Task: estimate the r2SCAN on HSE06 geometries result for a complex of a Sc atom occupying a Si lattice site and a F atom occupying a C lattice site (Sc_Si–F_C) in 4H-carborundum (4H polytype, charge -1, spin 1/2, on the hexagonal site of Si and the quasi-cubic site of C, about Cs symmetry, nucleus: Si with 3 C at 1.87 to 1.94 Å, 2.84 Å from the atom with the most spin, mean of 2 alike).
Answer: net spin on the atom (in its Voronoi cell) 0.196 electrons

Task: estimate the r2SCAN on HSE06 geometries result for an Au atom occupying a Ga lattice site (Au_Ga) in cubic gallium monophosphide (charge -1, spin 1/2, about Cs symmetry, nucleus: P with 3 Ga at 2.31 to 2.35 Å and 1 Au at 2.40 Å, 3.85 Å from the atom with the most spin, mean of 2 alike).
Answer: net spin on the atom (in its Voronoi cell) 0.082 electrons